Computed values

kappa-phase Zr9Re4O3 by r²SCAN -> shear modulus 81 GPa, Young's modulus 212 GPa
brizziite (NaSbO3) by the RPA on formation and cohesion (on r2SCAN's orbitals) -> formation energy by the RPA -1.82 eV per atom, cohesive energy by the RPA 4.04 eV per atom
SnVO4 (Cmmm) by HSE06 -> calculated band gap 2.74 eV
Cu2MnGeTe4 (I-42m), (001) surface by r²SCAN -> ionization potential 5.13 eV